Calculated properties

bare ruthenium(0001), reaction SiMe3(NEt2) → C7H18NSi* + H* (by C-H scission; SiMe3(NEt2) = (diethylamino)trimethylsilane), lateral cell area: 1.01 nm² by rev-vdW-DF2//r²SCAN+rVV10 (remark: not checked against measurements) → E(adsorbed products) − E(separated reactants), with the surface annealed -1.62 eV
reaction Ru(cyclo[CCHCHCHCH])(Cp)* → Ru(Cp)* + cyclo[CCHCHCHCH]* on Al-terminated RuAl(100) by RPBE//rev-vdW-DF2 (remark: this method puts whole depositions too far uphill) → reaction energy E_rxn, non-interacting separate adsorbates -0.24 eV
a-Al2O3 slab with 7.2 surface OH per nm², reaction Mo(CO)6 → Mo(CO)5* + CO at a full inhibitor layer of methanethiol (bound by MeSH + OH* → CH3S* + H2O; 4.5 per nm²), lateral cell area: 1.11 nm² by rev-vdW-DF2//r²SCAN+rVV10 (remark: not checked against measurements; one patch of a glass that a learned potential made; the slab has a lower form) → energy change of reaction from isolated reactants to adsorbed products 1.39 eV, reaction energy including product desorption, relative to the separated reactants 1.56 eV
reaction Ti(CH3)(Cp)* → Ti(Cp)* + CH3* on Si-terminated TiSi(210) (axes b < c < a) by rev-vdW-DF2 (remark: this method puts whole depositions too far uphill) → reaction energy E_rxn, non-interacting separate adsorbates 0.66 eV
a-HfO2 slab with 6.7 surface OH per nm², reaction MeSO3H → O3SMe* + H* (by O-H scission; MeSO3H = methanesulfonic acid), lateral cell area: 1.19 nm² by rev-vdW-DF2//r²SCAN+rVV10 (remark: not checked against measurements; one patch of a glass that a learned potential made) → energy change of reaction from isolated reactants to adsorbed products -1.83 eV
AlH3Cl(ads) → AlH3(ads) + Cl(ads) on the W(110) surface by rev-vdW-DF2 (remark: this method puts whole depositions too far uphill) → reaction energy E_rxn, non-interacting separate adsorbates -0.03 eV
the reaction MoOBr3* → MoOBr2* + Br* on Si-terminated tetragonal MoSi2(112) by rev-vdW-DF2 (remark: this method puts whole depositions too far uphill) → reaction energy E_rxn, non-interacting separate adsorbates -0.54 eV
β-Si3N4(0001) with 6.0 OH/nm² and 6.0 NH/nm², reaction O-H* + Ru(tmm)(CO)3 → O-Ru(CO)3(tmm·H)* (Ru(tmm)(CO)3 = tricarbonyl(trimethylenemethane)ruthenium) at a full inhibitor layer of (dimethylamino)trimethylsilane (bound by SiMe3(NMe2) + H* → SiC3H9* + C2H7N; 2.0 per nm²), lateral cell area: 1.50 nm² by ωB97M-V//r²SCAN+rVV10 (remark: not checked against measurements; the slab has a lower form) → energy change of reaction from isolated reactants to adsorbed products 1.35 eV
a-SiO2 slab with 4.1 surface OH per nm², reaction O-H* + AlMe2(OiPr) → O-AlMe2* + iPrOH (AlMe2(OiPr) = isopropoxodimethylaluminium) at a full inhibitor layer of (dimethylamino)trimethylsilane (bound by SiMe3(NMe2) + H* → SiC3H9* + C2H7N; 2.8 per nm²), less one molecule per cell,, lateral cell area: 1.45 nm² by HSE06-D3(BJ)//r²SCAN+rVV10 (remark: not checked against measurements; one patch of a glass that a learned potential made; the slab has a lower form) → energy change of reaction from isolated reactants to adsorbed products -1.47 eV, reaction energy including product desorption, relative to the separated reactants -0.86 eV
glassy Ta2O5, reaction Ta-O + NH3 → Ta-NH2 + H-O of one molecule with one Ta-O bond, one site picked for a low-lying product, d(Ta–O) = 1.92 Å, ∠Ta–O–Ta = 153°, attacked Ta bound to 5 O, leaving O to 2 Ta by rev-vdW-DF2 on r²SCAN+rVV10 geometries (remark: the same calculation in r2SCAN+rVV10 missed its lab check on reaction energies; a learned potential made the glass; other bonds change too; the search is unsure in glasses with a metal; the attacked bond doesn't fully break) → product-state energy with the free molecule plus empty glass as the zero of energy (negative = more stable) -0.39 eV
amorphous Si36N22C28H54 (SiCN:H, [H] = 39 at.%), reaction Si-CH3 + H2S → Si-SH + CH4 of one molecule with one Si-CH3 bond, for one 1.85 Å bond taken as typical, with C (coordinated to 3 H and 1 Si, at 110°, 111° and 111° to the bond) displaced from the attacked Si (coordinated to 1 H, 2 N and 1 C) by rev-vdW-DF2 on r²SCAN+rVV10 geometries (remark: the same calculation in r2SCAN+rVV10 missed its lab check on reaction energies; the glass is a bond-switching model) → energy of reaction (referenced to the free gas and pristine glass, with the byproduct desorbed to the gas phase, negative when favorable) -0.83 eV
*CH3CH(CH3)NC(CH3)N → *CH3C(CH3)NC(CH3)N + *H on the Co/Si-terminated CoSi(100) facet by RPBE//rev-vdW-DF2 (remark: not checked against measurements) → reaction energy E_rxn, non-interacting separate adsorbates 0.34 eV
the reaction NH2* → NH* + H* on Rh(211) by r²SCAN+rVV10//rev-vdW-DF2 (remark: not checked against measurements; the slab's lower magnetic state isn't used) → reaction energy E_rxn, non-interacting separate adsorbates 0.14 eV
reaction Hf(N(CH3)2)2N* + H* → Hf(N(CH3)2)N* + HN(CH3)2* on Hf/N-terminated HfN(100) by RPBE//rev-vdW-DF2 (remark: this method puts whole depositions too far uphill; the program warned about an electronic state) → reaction energy E_rxn, non-interacting separate adsorbates 1.40 eV
the reaction SiClF2* → SiClF* + F* on Ni/Si-terminated NiSi(010) (axes b < a < c) by rev-vdW-DF2 (remark: not checked against measurements) → reaction energy E_rxn, non-interacting separate adsorbates -0.53 eV
the reaction CHC(O)O* → CC(O)O* + H* on Ir(211) by optB88-vdW//rev-vdW-DF2 (remark: not checked against measurements) → reaction energy E_rxn, non-interacting separate adsorbates -0.40 eV
CH2CO(ads) → CH2C(ads) + O(ads) on the Mo(110) surface by RPBE//rev-vdW-DF2 (remark: not checked against measurements) → reaction energy E_rxn, non-interacting separate adsorbates -1.49 eV
a-TiO2 slab with 4.1 surface OH per nm², reaction MoF6 → MoF5* + F*, lateral cell area: 1.46 nm² by ωB97M-V//r²SCAN+rVV10 (remark: not checked against measurements; one patch of a glass that a learned potential made) → E(adsorbed products) − E(separated reactants), with the surface annealed -1.31 eV
Al(C2H5)Br(ads) → Al(C2H5)(ads) + Br(ads) on Al-terminated Al3Ta(110) by optB88-vdW//rev-vdW-DF2 (remark: this method puts whole depositions too far uphill) → reaction energy E_rxn, non-interacting separate adsorbates 0.40 eV
OH-terminated a-WO3 (4.1 OH/nm²) as a model for tungsten native oxide, reaction O-H* + RuO4 → O-RuO3(OH)*, lateral cell area: 1.46 nm² by r²SCAN+rVV10 (remark: not checked against measurements; one patch of a glass that a learned potential made; the product isn't quite the equation's) → energy change of reaction from isolated reactants to adsorbed products 0.26 eV
the reaction CH3N(CH3)CH2CHN(C)CH3* → CH3N(CH2)CH2CHN(C)CH3* + H* on Al/Co-terminated CoAl(110) by optB88-vdW//rev-vdW-DF2 (remark: not checked against measurements) → reaction energy E_rxn, non-interacting separate adsorbates -0.25 eV
glassy Al2SiO5, reaction Si-O + NH3 → Si-NH2 + H-O of one molecule with one Si-O bond, lowest located in a site search for this bond type by PBE0-D3(BJ) on r²SCAN+rVV10 geometries (remark: the same calculation in r2SCAN+rVV10 missed its lab check on reaction energies; a learned potential made the glass; the search is unsure in glasses with a metal) → product-state energy with the free molecule plus empty glass as the zero of energy (negative = more stable) -0.53 eV
reaction Mo((CH3)3CN)2(N(CH3)2)2* → Mo((CH3)3CN)(N(CH3)2)2* + (CH3)3CN* on Mo/N-terminated β-Mo2N(001) by rev-vdW-DF2 (remark: this method puts whole depositions too far uphill) → reaction energy E_rxn, non-interacting separate adsorbates -0.11 eV
CHOH(ads) → HCO(ads) + H(ads) on Al-terminated Al3Ti(110) by optB88-vdW//rev-vdW-DF2 (remark: not checked against measurements) → reaction energy E_rxn, non-interacting separate adsorbates -0.64 eV